DFT results

crystal; space group; method; result
monoclinic C10H6CdN10O6; No. 15; r2SCAN with spin–orbit coupling; "valence-band spin splitting 0.00 meV; linear spin-splitting coefficient for holes 0.00 eV Å; spin splitting of the conduction band 0.00 meV; spin-splitting coefficient αCB 0.00 eV Å"
orthorhombic Nb12PtSn3; No. 47; DFT (r2SCAN); "absorption cross section per particle volume (C_abs/V) for a small sphere immersed in water, 400 to 700 nm 12 μm²/μm³; absorption cross section per particle volume (C_abs/V) for a small sphere immersed in water, 700 to 1350 nm 3.5 μm²/μm³"
trigonal Li2Sn(BO3)2; No. 147; r2SCAN+rVV10; "shortest B–O bond length 1.37 angstrom; shortest Li–O bond length 1.90 angstrom; shortest Sn–O bond length 2.06 angstrom"
tetragonal Co2Zn2B; No. 127; DFT (r2SCAN); "shortest Co–B bond length 1.98 angstrom; shortest Co–Zn bond length 2.42 angstrom"
orthorhombic ruthenium(III) bromide (RuBr3); No. 59; r2SCAN+rVV10; electron effective mass 1.60 m₀
monoclinic CsTlHgSe2; No. 13; r2SCAN+rVV10; formation energy from the elements -0.69 eV atom⁻¹
monoclinic Ag2ScTe3; No. 11; r2SCAN+rVV10; computed bandgap energy 0.00 eV
tetragonal Ra3Hf2Se7; No. 139; r2SCAN+rVV10; "shortest Hf–Se bond length 2.60 angstrom; shortest Ra–Se bond length 3.31 angstrom"
tetragonal Ag4SnF10; No. 87; DFT (r2SCAN); density of states at the Fermi energy 0.39 per eV per atom
tetragonal CoNi4Zn; No. 123; DFT (r2SCAN); "free-carrier plasma energy without interband screening 4.89 eV; unscreened plasma energy (minimum over polarisation directions) 3.02 eV; position of the lowest plasmon resonance 11.77 eV; plasmonic quality factor −ε1/ε2 at 633 nm 0.62; fraction of incident sunlight absorbed by an opaque specimen 29 %; T_vis of a 10 nm film 22 %"
hexagonal titanium (Ti); No. 191; DFT (r2SCAN); "reflectivity (450 nm) 55 %; reflectivity (550 nm) 58 %; reflectivity (633 nm) 60 %; reflectivity (650 nm) 60 %"
CaLa2BiO6; R3; DFT (r2SCAN); "energy above the convex hull 97 meV atom⁻¹; atomization energy per atom 5.72 eV atom⁻¹; ρ_calc 6.46 g cm⁻³; ΔHf (incl. SOC) -2.745 eV atom⁻¹"
monoclinic C2H4Li2N2O6S; No. 14; r2SCAN+rVV10 shifted to the HSE06 gap; "RI at 589 nm (45° from the c axis) 1.62; refractive index for 589 nm light polarised parallel to the b-axis 1.65; refractive index for 589 nm light polarised at an angle of 11° to the a-axis 1.78"
trigonal YMgGaGe2; No. 156; DFT (r2SCAN); "Vzz at the Y nucleus 0.51 ×10²¹ V/m²; asymmetry parameter of the electric field gradient at Y 0.00; Vzz at the Mg nucleus 0.25 ×10²¹ V/m²; asymmetry parameter of the electric field gradient at Mg 0.00; Mg quadrupolar coupling constant CQ (absolute value) 1.22 MHz; highest NQR transition frequency for Mg 0.365 MHz"
cubic V6CrCo; No. 200; DFT (r2SCAN); "electron occupation of the 3d subshell per vanadium atom 4.0; mean energy of the filled vanadium 3d states measured from the Fermi level -1.69 eV; electron occupation of the 3d subshell per chromium atom 5.2; mean energy of the filled chromium 3d states measured from the Fermi level -1.77 eV; electron occupation of the 3d subshell per cobalt atom 7.8; mean energy of the filled cobalt 3d states measured from the Fermi level -2.17 eV"
tetragonal Rb3Cd2Br7; No. 139; r2SCAN+rVV10; "mean Bader effective charge QB of Rb 0.87 e; mean Bader effective charge QB of Cd 1.09 e; mean Bader effective charge QB of Br -0.69 e"